SevenNet-l3i5 (machine-learned potential) run on AgIn₅(110) slab in P4/mmm, slab thickness = 6.9 Å finished: surface energy = 0.3 J/m2
r2SCAN run on BaMnRhP2 in I-4m2, (100) surface, 5.9 Å film (remark: doubtful) finished: surface energy = 1.0 J/m2
LAK run on Mg₃WO₆(001) slab in P2₁/c, slab thickness = 11.3 Å (remark: doubtful: it includes the strain energy of another functional's geometry) finished: surface energy = 1.4 J/m2
PET-OMat-S (machine-learned potential) run on LaCoAl in Pbcm, (100) surface, 16.7 Å film finished: surface energy = 0.5 J/m2
mBEEF run on Mg₃La₂Pd₂(100) slab in C2/m, slab thickness = 9.6 Å (remark: doubtful: it includes the strain energy of another functional's geometry) finished: surface energy = 1.0 J/m2
r2SCAN run on Cs₂PbSbH(010) slab in P2₁/m, slab thickness = 11.6 Å finished: surface energy = 0.3 J/m2
r2SCAN run on Sc₃PdNi₂(110) slab in P4/mmm, slab thickness = 9.0 Å finished: surface energy = 1.4 J/m2
HISS run on Y₂Ni₂Cu₃(100) slab in C2/m, slab thickness = 13.2 Å (remark: doubtful: it includes the strain energy of another functional's geometry) finished: surface energy = 1.1 J/m2
r2SCAN run on Ti₂NiAu(110) slab in P4mm, slab thickness = 4.5 Å finished: surface energy = 1.7 J/m2
r2SCAN run on WMoIrAg in Pmma, (001) surface, 9.8 Å film finished: surface energy = 2.9 J/m2
r2SCAN run on Sc₂S₂Se(100) slab in Immm, slab thickness = 3.7 Å finished: surface energy = 0.8 J/m2
MS-B86bl run on zirconium disulphide (ZrS₂) in Fd-3m, (001) face, slab thickness = 12.9 Å (remark: doubtful: it includes the strain energy of another functional's geometry) finished: surface energy = 0.4 J/m2